DFT results

Crystal; System; Functional; Remark; ⁶⁷Zn quadrupolar coupling constant C_Q [MHz]
InGaZnO4 (amorphous, low density, 5.53 g/cm³); "Zn atom (bonded to 4 O; 3.24 Å from the defect) at interstitial H (charge +1; as a hydroxyl; nearest metals Zn at 2.5 Å, In at 2.6 Å, Zn at 2.6 Å, Ga at 2.7 Å and Zn at 2.9 Å)"; HSE06 on r2SCAN geometries; "such values missed their lab check; a learned potential made the glass; the structure isn't a minimum in HSE06; includes a lasting rearrangement of the glass"; 20.8